Computed values

r²SCAN predicts that Au₃Ho₂ in I4/mmm, tetragonal has a volume per atom of 21.3 Å³/atom. r²SCAN gives CoInSn(212) in Pnma, orthorhombic a surface formation energy of 0.79 J/m². r²SCAN0 predicts that GaLuO₃ in P6₃cm, hexagonal has a volume per atom of 11.7 Å³/atom. r²SCAN predicts that AgBO₄Zn₂ in I4̄2m, tetragonal has a magnetic moment per atom of 0.00 μB/atom. r²SCAN predicts that Ga₂O₇Si₂ in C2/c, monoclinic has a crystal density of 4.204 g/cc, an E_hull (compound itself excluded from the hull) of 27 meV atom⁻¹ and an E_coh per atom of 5.71 eV atom⁻¹. r²SCAN gives InAsO3 in Pnma a G of 61 GPa and an elastic modulus (E) of 157 GPa. r²SCAN predicts that AlGa₂N₃(132) in Imm2, orthorhombic has a surface formation energy of 2.20 J/m². a test of r²SCAN+U's magnetic order (no splitting calculated) predicts that Cu₉O₃₂P₈ in P1̄, triclinic (remark: not an altermagnet) has a HSE06 mean altermagnetic band splitting of 0.000 eV. r²SCAN+U+rVV10 gives O₆SnTi₂ in P4₂/mnm, tetragonal a magnetic moment per atom of 0.00 μB/atom. derived from r²SCAN and from diffusion Monte Carlo on cohesion (with LDA's fixed nodes) predicts that MgB4 in Pnma has a DMC cohesive energy density of 0.591 eV/Å³. r²SCAN predicts that H₆NiSr in R3̄m, rhombohedral has a calculated lowest direct bandgap of 2.30 eV. r²SCAN+rVV10 gives BeIn₂Te₄ in I4̄, tetragonal a Raman scattering efficiency of the strongest peak above 50 cm⁻¹ of 9631.0 10⁻⁹ per cm and steradian, a total Raman scattering efficiency above 50 cm⁻¹ (excluding LO modes) of 29776.6 10⁻⁹ per cm and steradian, a fraction of the total integrated Raman intensity in the strongest peak of 32 % and a highest zone-centre vibrational wavenumber excluding the longitudinal-optical (LO) shift of 451 cm^-1. r²SCAN0 predicts that Ba₃N₈O₆P₆ in P3̄, trigonal has a magnetic moment per atom of 0.00 μB/atom. r²SCAN gives Ca5La3S8 in R-3m a B0 of 68 GPa. HSE06 predicts that Hf₂MoO₆ in P1̄, triclinic has a calculated lowest direct bandgap of 1.96 eV and a crystal density of 9.12 g/cc. r²SCAN predicts that a (011̄2) slab of digenite (Cu₉S₅) (remark: perhaps lowered by a distortion) has a surface formation energy of 0.14 J/m². r²SCAN predicts that GaMn₃V₂ in P3̄m1, trigonal has a volume per atom of 13.5 Å³/atom. r²SCAN gives CNTh₂(101̄4) in R3̄m, rhombohedral a surface formation energy of 0.98 J/m². r²SCAN predicts that CaF₄Sr in I4₁/amd, tetragonal has a crystal density of 3.82 g/cc, an E_hull (compound itself excluded from the hull) of 14 meV atom⁻¹ and an E_coh per atom of 5.46 eV atom⁻¹. r²SCAN gives Th2SbN2 in I4/mmm a magnetic moment per atom of 0.00 μB/atom. AMSET (on r²SCAN's bands) gives BeP₄Si₂Zn in I4̄, tetragonal an electron mobility in the cell of 869.8 cm²/(V s) and a μh in the photovoltaic cell of 403.0 cm²/(V s). r²SCAN predicts that BMn₃ in Cmcm, orthorhombic has a site magnetic moment (max.) of 2.94 Bohr magnetons, a magnetization of 0.00 T, a modulus of the electron spin polarization P(EF) of 0.00 % and an energy of the lowest non-ferromagnetic order relative to the ferromagnetic state of -214.9 meV per magnetic atom. r²SCAN gives LaLi₃S₃ in R3̄, rhombohedral a G of 27 GPa and an elastic modulus (E) of 67 GPa. r²SCAN predicts that Al₃Ir₂Sr in Cmcm, orthorhombic has an enthalpy of formation of -0.82 eV atom⁻¹.